Calculated properties

Formula & System & Method & Effective mass of electrons [m0] \\
\hline
4H-gallium selenide & isolated sheet, 4 layers & GLLB-SC & 0.15 \\